* trigonal GeBiSb₃Te₇ [P3m1, No. 156]: rev-vdW-DF2 (remark: doubtful: the gap is so narrow that the bands may be inverted) electron effective mass 0.10 m0